Calculated properties

According to optB88-vdW, the W3Ag(010) surface (space group Immm) (thickness t = 6.6 Å) has a density of states within about 0.2 eV of the Fermi level of 0.997 states/eV per atom.

According to DFT-PBEsol, the Sr2Sb2Te(100) surface (space group I4/mmm) (thickness t = 8.6 Å) has an ionization potential of 4.52 eV.

At the DFT-r2SCAN level, nickel(II) telluride (space group I4/m) shows a lattice constant a of 9.196 Å, a lattice constant c of 3.783 Å, a density of 7.735 g/cm³, a mean distance to the nearest neighbour of 2.546 Å and a shortest distance between two atoms of 2.546 Å. When NiTe (NiAs type, P63/mmc) is measured, the density is 8.37 g/cm³ (powder, X-ray density).

According to PET-OMat-S (machine-learned potential), Sc3Ir2Cu (space group Cmmm) has a lowest optical phonon at the zone centre (negative if imaginary) of 56.61 cm⁻¹.